First-principles data

Q: What does r2SCAN give for the (110) NiIr₂Ge₄ surface (space group C2/m) (10.1 Å film)?
A: The surface energy σ is 1.47 J m⁻².